DFT results

DFT-PBEsol gives rhombohedral ZrMoCN [R3m, #160] a density of states within about 0.2 eV of the Fermi level of 0.368 states/eV per atom and a mean Fermi velocity of 5.053 10⁵ m/s.

MACE-MPA-0 (machine-learned potential) gives tetragonal Hf₂Sn [I4/mmm, #139] (+3% biaxial strain in the (001) plane) a volume of 22.4 Å³/atom.

DFT-HSE06 gives trigonal Nb₅Mo₄ [P3̄m1, #164] a density of states within about 0.2 eV of the Fermi level of 0.544 states/eV per atom.

PET-OMat-S (machine-learned potential) predicts that tetragonal TiCo₅Pt₄ [P4/mmm, #123] has an energy of formation of -0.07 eV/atom.